Simulation summary

| Crystal | Symmetry | Method | Magnetic moment [μB per atom] |
|---|---|---|---|
| NiPt3Be2 | Cmcm | r2SCAN meta-GGA | 0.00 |